{"compound": "ZrSc2S4", "space_group": "Cmmm, orthorhombic", "method": "r²SCAN", "mean imaginary relative permittivity ε″ due to interband transitions in the 800–2500 nm range": 4.5, "average C_abs/V of a small sphere in water (λ = 700–1350 nm) [μm² per μm³]": 24.9, "average C_abs/V of a small sphere in water (λ = 400–700 nm) [μm² per μm³]": 11.9}
{"compound": "MgLi", "space_group": "Fd-3m, cubic", "method": "r²SCAN", "mean imaginary relative permittivity ε″ due to interband transitions in the 800–2500 nm range": 29.8, "average C_abs/V of a small sphere in water (λ = 700–1350 nm) [μm² per μm³]": 4.6, "average C_abs/V of a small sphere in water (λ = 400–700 nm) [μm² per μm³]": 12.4}
{"compound": "SnSc", "space_group": "I41/amd, tetragonal", "method": "r²SCAN", "mean imaginary relative permittivity ε″ due to interband transitions in the 800–2500 nm range": 24.2, "average C_abs/V of a small sphere in water (λ = 700–1350 nm) [μm² per μm³]": 4.4, "average C_abs/V of a small sphere in water (λ = 400–700 nm) [μm² per μm³]": 10.2}
{"compound": "Sc2Sn7", "space_group": "I-4m2", "method": "r²SCAN", "mean imaginary relative permittivity ε″ due to interband transitions in the 800–2500 nm range": 68.1, "average C_abs/V of a small sphere in water (λ = 700–1350 nm) [μm² per μm³]": 2.6, "average C_abs/V of a small sphere in water (λ = 400–700 nm) [μm² per μm³]": 12.5}
{"compound": "CdPd2Sr2", "space_group": "Immm, orthorhombic", "method": "r²SCAN", "mean imaginary relative permittivity ε″ due to interband transitions in the 800–2500 nm range": 23.3, "average C_abs/V of a small sphere in water (λ = 700–1350 nm) [μm² per μm³]": 8.6, "average C_abs/V of a small sphere in water (λ = 400–700 nm) [μm² per μm³]": 29.8}
{"compound": "Ga3Zn2Sc", "space_group": "P4mm, tetragonal", "method": "r²SCAN", "mean imaginary relative permittivity ε″ due to interband transitions in the 800–2500 nm range": 56.9, "average C_abs/V of a small sphere in water (λ = 700–1350 nm) [μm² per μm³]": 2.4, "average C_abs/V of a small sphere in water (λ = 400–700 nm) [μm² per μm³]": 8.2}
{"compound": "Al2Ga3Sc", "space_group": "P-3m1, trigonal", "method": "r²SCAN", "mean imaginary relative permittivity ε″ due to interband transitions in the 800–2500 nm range": 87.7, "average C_abs/V of a small sphere in water (λ = 700–1350 nm) [μm² per μm³]": 2.2, "average C_abs/V of a small sphere in water (λ = 400–700 nm) [μm² per μm³]": 7.6}
{"compound": "PdSr3Ba", "space_group": "Pm-3m, cubic", "method": "r²SCAN", "mean imaginary relative permittivity ε″ due to interband transitions in the 800–2500 nm range": 23.8, "average C_abs/V of a small sphere in water (λ = 700–1350 nm) [μm² per μm³]": 9.9, "average C_abs/V of a small sphere in water (λ = 400–700 nm) [μm² per μm³]": 45.5}